Simulation summary

compound & system & theory & remark & result \\
\hline
rock salt ZnO with S on 2.08% of the anion sites & Zn$_{48}$O$_{47}$S periodic cell, no epitaxial constraint, relaxed lattice & DFT-r2SCAN & the same calculation in HSE06 missed its lab check & computed band gap (counting any defect levels) 1.47 eV \\
zinc blende Zn0.67Mg0.33O with Li on 4.17% of the cation sites and compensating vacancies on 2.08% of the O sites & stress-free, one quasi-random Zn30Mg16Li2O47 cell & HSE06 on r2SCAN+rVV10 geometries & this method missed its lab check & computed band gap (counting any defect levels) 3.01 eV \\
layered hexagonal AlN co-doped with 8.33 cat% Mg and 8.33 cat% Zr, held flat & -2% biaxial strain relative to the wurtzite phase's (0001) plane, one Al$_{40}$Mg$_4$Zr$_4$N$_{48}$ SQS cell & HSE06 on r2SCAN+rVV10 geometries & this method missed its lab check & computed band gap (counting any defect levels) 2.82 eV \\
wurtzite AlN with Sr on 4.17% of the cation sites and Si on 4.17% of the cation sites & stress-free, one quasi-random Al44Sr2Si2N48 cell, lowest unconstrained path found for polarization reversal in 48 formula units & HSE06 on r2SCAN+rVV10 geometries & - & computed band gap (at the transition state) 4.20 eV \\